PBEsol gives the (010) facet of brookite titanium dioxide (film thickness 9.2 Å) an ionisation energy of 7.92 eV. In experiments on TiO2 (phase not stated), the ionisation energy is 7.3 eV.
PBE predicts that the (11-20) facet of h-tungsten trioxide (P6/mmm) (film thickness 5.0 Å) has an average nearest-neighbour interatomic distance of 1.822 Å, a z_max − z_min of the slab's atomic positions of 5.213 Å and a shortest interatomic contact of 1.742 Å.
SevenNet-l3i5 (machine-learned potential) predicts that Th4As3PTe4 (I-42m) has a formation energy per atom of -1.18 eV/atom.
PBE predicts that Ni_{Si}^0 (4-fold site) in CoNiSi4 (R-3m) (24-atom simulation cell, with respect to the elemental phases) (remark: doubtful: it includes the strain energy of another functional's geometry) has an E_f of 0.79 eV.
LAK gives Si substituting for As (site 1 of 2) in TiAs (P63/mmc) (1 in 16) (remark: doubtful: the cell isn't fully relaxed) a D(E) averaged from about 0.4 eV below to about 0.4 eV above EF of 0.517 states/eV per atom.
MACE-MPA-0 (machine-learned potential) predicts that V_{P}^0 in Al2NP (Cm) (-2.25% biaxial strain in the (10-10) plane of the ordered structure, 32-atom supercell, referenced to the pure elements) has an E_f of 1.46 eV.
r2SCAN gives a thin (10-10)-oriented layer of PtSn (~7 Å thick, outermost Sn replaced by In) a D(E) averaged from about 0.2 eV below to about 0.2 eV above EF of 0.375 states/eV per atom.
PET-OMat-S (machine-learned potential) predicts that NbNiSi (F-43m) has a formation energy per atom of -0.38 eV/atom.